Relaxed structures from a DFT study of CoCp2 adsorbed on bare AlN(10-10)

They can include metastable forms and reference structures, such as a clean host or a free molecule. Learned potentials proposed many of the starting structures, and made any amorphous part.

A slab (Al48C10CoH10N48, net moment 1 μB), relaxed in r2SCAN+rVV10 with the first 48 atoms held:
117
Lattice="10.556 0 0 -4.6852 8.7729 0 0 0 30" pbc="T T F"
N 8.3 0.931 5.001
N 0.482 2.393 5
N 3.22 3.856 5
N 5.958 5.318 5
N -1.861 6.78 5
N 0.877 8.242 5
Al 1.306 0.851 5.201
Al 4.044 2.313 5.201
Al 6.782 3.775 5.202
Al -1.037 5.237 5.201
Al 1.701 6.699 5.201
Al 4.439 8.161 5.201
Al 6.656 0.716 5.763
N 3.024 0.928 5.84
Al -1.162 2.178 5.763
N 5.762 2.39 5.841
Al 1.576 3.64 5.763
N -2.057 3.853 5.841
Al 4.313 5.102 5.763
N 0.681 5.315 5.84
Al -3.505 6.564 5.763
N 3.419 6.777 5.84
Al -0.767 8.026 5.763
N -4.399 8.239 5.84
N 6.92 0.221 7.64
N -0.898 1.683 7.64
N 1.84 3.146 7.64
N 4.577 4.608 7.64
N -3.241 6.07 7.64
N -0.503 7.532 7.64
Al -0.009 0.019 7.68
Al 2.728 1.482 7.68
Al 5.466 2.944 7.681
Al -2.352 4.406 7.681
Al 0.386 5.868 7.68
Al 3.123 7.33 7.68
Al 5.277 0.003 8.512
N 1.644 0.218 8.535
Al 8.015 1.465 8.512
N 4.381 1.681 8.535
Al 0.197 2.927 8.512
N 7.119 3.143 8.536
Al 2.934 4.389 8.512
N -0.699 4.605 8.535
Al 5.673 5.851 8.512
N 2.038 6.067 8.535
Al -2.146 7.314 8.512
N 4.777 7.529 8.535
Al 1.362 0.728 10.339
N 8.276 0.94 10.331
Al 4.111 2.194 10.336
N 0.465 2.411 10.317
Al 6.848 3.667 10.341
N 3.217 3.877 10.313
Al -0.973 5.127 10.348
N 5.957 5.349 10.329
Al 1.757 6.593 10.343
N -1.861 6.8 10.323
N 0.864 8.258 10.322
Al 4.495 8.041 10.35
Al 6.618 0.734 11.205
N 3.012 0.945 11.182
Al 9.363 2.21 11.167
N 5.76 2.413 11.199
Al 1.561 3.677 11.158
N -2.069 3.883 11.225
Al 4.298 5.14 11.17
N 0.678 5.346 11.231
Al -3.497 6.608 11.201
N 3.389 6.8 11.248
Al -0.78 8.056 11.21
N 6.137 8.256 11.216
Al 2.739 1.44 13.013
N 9.651 1.648 13.001
Al 5.497 2.914 13.041
N 1.849 3.118 12.956
N 4.61 4.598 12.981
N -0.485 7.523 13.025
N 6.891 0.191 13.067
Al -2.33 4.384 13.107
Al 0.374 5.845 13.082
N -3.197 6.075 13.057
Al 3.14 7.316 13.109
Al -4.674 8.757 13.083
Al 7.937 1.581 13.644
Al 0.146 3.02 13.604
Al 5.624 5.978 13.622
Al 2.933 4.395 13.69
N 1.643 0.234 13.826
N 4.363 1.72 13.798
Al -2.163 7.443 13.826
Al 5.174 0.113 13.851
N 7.123 3.131 13.867
N -0.669 4.56 13.857
N 2.066 5.997 13.905
N 4.784 7.511 13.882
H 3.737 3.006 15.174
H 3.161 0.711 15.847
C 3.259 3.774 15.844
Co 2.101 5.53 15.797
C -0.994 8.564 16.016
C -1.599 7.286 16.137
C 0.402 8.411 16.062
H 5.773 0.459 16.256
H 1.295 2.785 16.327
H 4.944 5.211 16.302
H -2.666 7.117 16.262
C 0.654 7.025 16.405
C -0.579 6.36 16.452
C 2.031 3.541 16.566
C 3.971 4.817 16.558
H -0.729 5.307 16.635
H 1.538 6.801 17.023
C 1.972 4.448 17.631
C 3.182 5.231 17.633
H 1.152 4.564 18.324
H 3.424 6.017 18.333

A slab (Al48C10CoH10N48, net moment 1 μB), relaxed in r2SCAN+rVV10 with the first 48 atoms held:
117
Lattice="10.556 0 0 -4.6852 8.7729 0 0 0 30" pbc="T T F"
N 8.3 0.931 5.001
N 0.482 2.393 5
N 3.22 3.856 5
N 5.958 5.318 5
N -1.861 6.78 5
N 0.877 8.242 5
Al 1.306 0.851 5.201
Al 4.044 2.313 5.201
Al 6.782 3.775 5.202
Al -1.037 5.237 5.201
Al 1.701 6.699 5.201
Al 4.439 8.161 5.201
Al 6.656 0.716 5.763
N 3.024 0.928 5.84
Al -1.162 2.178 5.763
N 5.762 2.39 5.841
Al 1.576 3.64 5.763
N -2.057 3.853 5.841
Al 4.313 5.102 5.763
N 0.681 5.315 5.84
Al -3.505 6.564 5.763
N 3.419 6.777 5.84
Al -0.767 8.026 5.763
N -4.399 8.239 5.84
N 6.92 0.221 7.64
N -0.898 1.683 7.64
N 1.84 3.146 7.64
N 4.577 4.608 7.64
N -3.241 6.07 7.64
N -0.503 7.532 7.64
Al -0.009 0.019 7.68
Al 2.728 1.482 7.68
Al 5.466 2.944 7.681
Al -2.352 4.406 7.681
Al 0.386 5.868 7.68
Al 3.123 7.33 7.68
Al 5.277 0.003 8.512
N 1.644 0.218 8.535
Al 8.015 1.465 8.512
N 4.381 1.681 8.535
Al 0.197 2.927 8.512
N 7.119 3.143 8.536
Al 2.934 4.389 8.512
N -0.699 4.605 8.535
Al 5.673 5.851 8.512
N 2.038 6.067 8.535
Al -2.146 7.314 8.512
N 4.777 7.529 8.535
Al 1.371 0.745 10.341
N 8.294 0.952 10.308
N 0.475 2.416 10.311
Al 6.845 3.666 10.34
N 3.199 3.869 10.348
Al -0.974 5.122 10.342
N 5.95 5.335 10.326
Al 1.755 6.577 10.342
N -1.871 6.793 10.313
Al 4.502 8.047 10.338
N 0.858 8.261 10.311
Al 4.107 2.202 10.358
Al 6.646 0.745 11.153
N 3.008 0.973 11.23
Al -1.162 2.204 11.183
Al 1.536 3.645 11.236
N 8.482 3.872 11.232
Al 4.297 5.129 11.18
N 0.664 5.323 11.224
Al -3.515 6.613 11.184
N 3.407 6.789 11.204
Al -0.807 8.067 11.176
N -4.408 8.263 11.194
N 5.771 2.428 11.256
N 6.915 0.181 12.949
N -0.864 1.68 12.948
Al -2.331 4.405 13.037
N 7.311 6.048 13.008
N -0.493 7.518 12.96
Al 0.048 0.013 13.052
Al 2.713 1.444 13.126
Al 5.484 2.896 13.113
N 1.779 3.122 13.106
N 4.606 4.581 13.059
Al 0.414 5.87 13.056
Al 3.128 7.289 13.055
Al 5.206 0.115 13.587
Al 5.597 6.027 13.634
Al 8.063 1.384 13.707
Al 2.857 4.49 13.668
Al -2.149 7.362 13.84
N 4.764 7.567 13.827
N 1.664 0.159 13.855
N 4.397 1.661 13.888
N 7.221 3.067 13.944
N -0.73 4.684 13.898
N 2.053 6.05 13.855
Al 0.059 2.972 13.968
C 7.441 2.946 15.47
H -1.232 8.556 15.544
Co -1.348 5.434 15.623
C 7.796 1.468 15.785
C -0.703 2.594 15.896
H 7.072 0.682 15.976
C 9.155 1.342 16.004
H 6.534 3.272 15.985
C -1.201 7.569 16.004
C -1.855 3.626 16.073
H 0.987 7.022 16.057
H 9.635 0.381 16.163
C -0.013 6.891 16.449
H 0.137 2.698 16.588
C -2.312 7.017 16.734
H -3.334 7.359 16.662
H 8.47 3.616 17.145
C -0.382 5.946 17.421
C -1.805 6.013 17.578
H 0.28 5.263 17.932
H -2.395 5.396 18.236
